Computed values

reaction PhEt* → cyclo[C(CHCH3)CHCHCHCHCH]* + H* on Mo(111), PhEt: ethylbenzene by r²SCAN+rVV10//rev-vdW-DF2 (remark: not checked against measurements) -> reaction energy (each species adsorbed separately) -0.59 eV
CNH(ads) → NH(ads) + C(ads) on Ru(10-11) by rev-vdW-DF2 (remark: not checked against measurements) -> reaction energy (each species adsorbed separately) -1.18 eV
CH2CCH2* + O* → CH2CCH* + OH* step on the (211) surface of Ir by r²SCAN+rVV10//rev-vdW-DF2 (remark: not checked against measurements) -> reaction energy (each species adsorbed separately) -0.37 eV
the reaction CH3CCH* → CH3CC* + H* on Si-terminated C49-TiSi2(021) (axes a < c < b) by optB88-vdW//rev-vdW-DF2 (remark: not checked against measurements) -> reaction energy (each species adsorbed separately) 0.04 eV
organosilicate glass (SiCOH) with CH3/Si = 2/3 (Si27C18O45H54 model), reaction Si-O + HBr → Si-Br + H-O of one molecule with one Si-O bond, arithmetic mean across 3 typical bonds by PBE0-D3(BJ) on r²SCAN+rVV10 geometries (remark: the same calculation in r2SCAN+rVV10 missed its lab check on reaction energies; the glass is a bond-switching model) -> reaction energy (from the free gas and the empty glass, negative if favourable) 0.49 eV
amorphous Ta2O5, reaction Ta-O + H2 → Ta-H + H-O of one molecule with one Ta-O bond, at one 1.92 Å bond picked for a low transition state, with the attacked Ta bonded to 5 O, and the leaving O to 2 Ta at an angle of 132° to the bond by r²SCAN on r²SCAN+rVV10 geometries (remark: the same calculation in r2SCAN+rVV10 missed its lab check on reaction energies; a learned potential made the glass; the search is unsure in glasses with a metal; reducing the cations instead may be far more favourable; the attacked bond doesn't fully break) -> reaction energy (from the free gas and the empty glass, negative if favourable) 0.59 eV
bare TiN(100) surface, reaction phenol → C6H5O* + H* (by C-H scission, on the surface's metal atoms), 1.16 nm² supercell by rev-vdW-DF2//r²SCAN+rVV10 (remark: not checked against measurements) -> reaction energy (from the separated reactants to the adsorbed products, with the surface annealed) -0.04 eV
reaction NH* + O* → OH* + N* on Rh(211) by rev-vdW-DF2 (remark: not checked against measurements) -> reaction energy (each species adsorbed separately) -0.24 eV
clean (001) surface of silicon with 2×1 periodicity, reaction Si2H6(g) → Si2H5* + H* (dissociative adsorption) at facing atoms of two dimer rows (bare Si and bare Si), 2.36 nm² surface cell by HSE06-D3(BJ)//r²SCAN+rVV10 (remark: not checked against measurements; a state with two lone dangling bonds may have a lower, spin-polarized form) -> reaction energy (from the separated reactants to the product) -2.45 eV
H atom transfer from adsorbed HCN to the Si-terminated (112) surface of tetragonal WSi2, leaving CN* by optB88-vdW//rev-vdW-DF2 (remark: not checked against measurements; the surface itself rearranges) -> reaction energy (each species adsorbed separately) -0.04 eV
methylated amorphous SiO2 (a model of SiOCH), with 2.8 Si-CH3 and 1.4 OH per nm², reaction Ru(tmm)(CO)3 → Ru(tmm)(CO)2* + CO (Ru(tmm)(CO)3 = tricarbonyl(trimethylenemethane)ruthenium), 1.45 nm² cell by ωB97M-V//r²SCAN+rVV10 (remark: not checked against measurements; one patch of a glass that a learned potential made; the slab may have a lower form) -> reaction energy (from the separated reactants to the adsorbed products) 0.49 eV, reaction energy (from the separated reactants to the separated products) 0.84 eV, desorption energy of the gaseous product 0.35 eV
H loss from cyclic CH2CH2CH2CHCH* to cyclic CH2CH2CHCHCH* and adsorbed H on Al-terminated RuAl(100) by r²SCAN+rVV10//rev-vdW-DF2 (remark: not checked against measurements) -> reaction energy (each species adsorbed separately) 0.28 eV
reaction Ni(EtCp)2* + H* → Ni(EtCp)* + EtCpH* on Ni/Si-terminated NiSi(111), EtCpH: 1-ethylcyclopentadiene by rev-vdW-DF2 (remark: this method puts whole depositions too far uphill) -> reaction energy (each species adsorbed separately) -2.36 eV
the reaction TaNBr4* → TaNBr3* + Br* on N-terminated ε-TaN(10-11) by rev-vdW-DF2 (remark: this method puts whole depositions too far uphill) -> reaction energy (each species adsorbed separately) -1.35 eV
Ge(001)-2×1:H with one P substituent at the partner site of the first atom's dimer, reaction H* + H* → H2(g) (recombinative desorption) at neighbouring atoms of two dimers in one row (Ge-H and Ge-H), no H on P, 2.56 nm² surface cell by rev-vdW-DF2//r²SCAN+rVV10 (remark: not checked against measurements) -> reaction energy (to the separated products) 1.04 eV, reaction energy (to the adsorbed products, before desorption) 0.99 eV, desorption energy of the gaseous product 0.06 eV
amorphous Si3N4 with 4.3×10¹⁴ cm⁻² NH2 and 4.3×10¹⁴ cm⁻² NH, reaction N-H* + HfCl4 → N-HfCl3* + HCl at a full inhibitor layer of acetylacetone (enol) (bound by Hacac + NH2* → C5H7O2* + NH3; 3.4 per nm²), less one molecule per cell,, 1.16 nm² supercell by r²SCAN+rVV10 (remark: not checked against measurements; its edge-sharing tetrahedra may be unusually reactive; one patch of a glass that a learned potential made; the separated products may be too high; the slab has a lower form) -> reaction energy (from the separated reactants to the separated products) 0.56 eV
Al(C2H5)I2(ads) → Al(C2H5)I(ads) + I(ads) on Al-terminated Al3Ta(110) by r²SCAN+rVV10//rev-vdW-DF2 (remark: this method puts whole depositions too far uphill) -> reaction energy (each species adsorbed separately) 0.30 eV
non-crystalline Al2SiO5, reaction Al-O + H2O → Al-OH + H-O of one molecule with one Al-O bond, arithmetic mean across 3 typical bonds by rev-vdW-DF2 on r²SCAN+rVV10 geometries (remark: the same calculation in r2SCAN+rVV10 missed its lab check on reaction energies; a learned potential made the glass; the search is unsure in glasses with a metal; at some sites the attacked bond doesn't fully break) -> reaction energy (from the free gas and the empty glass, negative if favourable) 0.59 eV
amorphous TiO2 with 4.1 OH per 100 Å² of surface, reaction [C6H6N]* + MoCl5 → Cl* + [C6H6N]MoCl4 at a full inhibitor layer of aniline (bound by aniline + OH* → C6H6N* + H2O; 2.7 per nm²), less one molecule per cell,, 1.46 nm² supercell by rev-vdW-DF2//r²SCAN+rVV10 (remark: not checked against measurements; one patch of a glass that a learned potential made; the separated products may be too high) -> reaction energy (from the separated reactants to the separated products) -0.84 eV
clean copper (111) surface, reaction Hf(OiPr)4 → C12H27HfO4* + H* (by C-H scission; Hf(OiPr)4 = tetraisopropoxohafnium) at a full inhibitor layer of aniline (bound by aniline → C6H6N* + ½ H2; 5.4 per nm²), 1.48 nm² supercell by rev-vdW-DF2//r²SCAN+rVV10 (remark: not checked against measurements; a surface atom is drawn up, over an unknown barrier; the inhibitors move aside, over an unknown barrier) -> reaction energy (from the separated reactants to the adsorbed products) 1.47 eV
reaction Al(CH3)2Cl* + TiCl4* → Al(CH3)2Cl2* + TiCl3* on the Al-terminated Al3Ti(110) surface by optB88-vdW//rev-vdW-DF2 (remark: this method puts whole depositions too far uphill; an adsorbate has partly split) -> reaction energy (each species adsorbed separately) 0.15 eV
CH3I(a) → CH3(a) + I(a) on RhAl(110)-Al/Rh by rev-vdW-DF2 (remark: not checked against measurements) -> reaction energy (each species adsorbed separately) -1.21 eV
otherwise H-terminated Si(001)-(2×1), reaction PH2* + H* → PH* + H2(g) (elimination from an adsorbed fragment; the group's H leaves with the other site's H) at the two atoms of one dimer (Ge-PH2 and Ge-H), 2.36 nm² surface cell by r²SCAN+rVV10 (remark: not checked against measurements; the path's product lies well above the lowest) -> reaction energy (to the adsorbed products, before desorption) 2.05 eV
the reaction AlH3* → AlH2* + H* on Al/Ni-terminated NiAl(110) by r²SCAN+rVV10//rev-vdW-DF2 (remark: this method puts whole depositions too far uphill) -> reaction energy (each species adsorbed separately) -0.30 eV
the reaction CHNH* → HCN* + H* on Si-terminated Mo3Si(110) by r²SCAN+rVV10//rev-vdW-DF2 (remark: not checked against measurements) -> reaction energy (each species adsorbed separately) 0.36 eV
W(CH2)(ads) → W(ads) + CH2(ads) on W(110) by optB88-vdW//rev-vdW-DF2 (remark: this method puts whole depositions too far uphill) -> reaction energy (each species adsorbed separately) -0.41 eV
Y2O3 (bixbyite), (111) surface, no adsorbates, etch step HF(g) → F (on 3 Y) + H (on 1 O) (HF splitting its H-F bond, starting over Y and O), 1.94 nm² surface cell by rev-vdW-DF2//r²SCAN+rVV10 (remark: not checked against measurements) -> reaction energy (from the separated reactants to the product) -2.82 eV
amorphous Si2N2O with 1.7 NH2, 3.4 OH and 3.4 NH per nm², reaction O-H* + HfCl4 → O-HfCl3* + HCl, 1.18 nm² cell by HSE06-D3(BJ)//r²SCAN+rVV10 (remark: not checked against measurements; its edge-sharing tetrahedra may be unusually reactive; one patch of a glass that a learned potential made; the adsorbed by-product has given its proton to another atom; the slab has a lower form) -> reaction energy (from the separated reactants to the adsorbed products) -1.27 eV, desorption energy of the gaseous product 0.73 eV
the reaction CH2NH* → CH2* + NH* on Si-terminated TiSi(210) (axes b < c < a) by rev-vdW-DF2 (remark: not checked against measurements) -> reaction energy (each species adsorbed separately) -1.02 eV
amorphous InGaZnO4 with 6.9 OH per 100 Å² of surface, reaction O-H* + HfCl4 → O-HfCl3* + HCl at a full inhibitor layer of aniline (bound by aniline + OH* → C6H6N* + H2O; 4.3 per nm²), 1.16 nm² supercell by optB88-vdW//r²SCAN+rVV10 (remark: not checked against measurements; one patch of a glass that a learned potential made; the slab has a lower form) -> reaction energy (from the separated reactants to the separated products) 0.03 eV
fluorinated m-HfO2(-111) with 18.3 F/nm², ligand transfer F* + AlCl(CH3)2 → Cl* + AlF(CH3)2, which hands Cl to a top Hf atom (originally bonded to 5 F and 3 O; already with 1 Cl in place of as many F), 1.31 nm² surface cell by r²SCAN+rVV10 (remark: not checked against measurements; the ligand ends on another atom; the starting surface has a lower form; the surface is metastable, as it has a lower form) -> reaction energy (from the separated reactants to the separated products) 0.10 eV, desorption energy of the gaseous product 0.97 eV
surface reaction MoO2(NH)Br2(ads) → MoO2Br2(ads) + NH(ads) on Mo/N-terminated β-Mo2N(001) by rev-vdW-DF2 (remark: this method puts whole depositions too far uphill) -> reaction energy (each species adsorbed separately) -1.42 eV